Calculated properties

* tetragonal Li1 Na1 O4 S1 [I-4, #82]: r2SCAN meta-GGA formation energy -1.99 eV atom⁻¹
* tetragonal K4 O5 Te1 [I4, #79]: r2SCAN meta-GGA formation energy -1.60 eV atom⁻¹
* Ca5Si2N6 [C2/m]: r2SCAN meta-GGA formation energy -1.35 eV atom⁻¹
* monoclinic Cl1 I1 O1 [P21, #4]: r2SCAN+rVV10 formation energy -0.19 eV atom⁻¹
* YBe2Al2 [Imma]: r2SCAN meta-GGA formation energy -0.23 eV atom⁻¹
* NaSnP [P3m1]: r2SCAN+rVV10 formation energy -0.39 eV atom⁻¹
* orthorhombic Mg1 O2 Zn1 [Pna21, #33]: r2SCAN meta-GGA formation energy -2.25 eV atom⁻¹
* ZnPtS2 [P42/mmc]: r2SCAN meta-GGA formation energy -0.67 eV atom⁻¹
* hexagonal Ba1 Cu1 Li2 [P-6m2, #187]: r2SCAN meta-GGA formation energy -0.02 eV atom⁻¹
* YAg2Hg [Pmmn]: r2SCAN+rVV10 formation energy -0.33 eV atom⁻¹
* NiPd4GaSn2 [I4/mcm]: r2SCAN meta-GGA formation energy -0.46 eV atom⁻¹
* cubic Au1 Bi1 In1 [F-43m, #216]: r2SCAN meta-GGA formation energy -0.07 eV atom⁻¹